Calculated properties

Q: What does PBEsol give for Li7TaO6 [R3] (+0.75% axial strain in the [1-100] direction)?
A: The mean transverse normal strain is -0.206 %.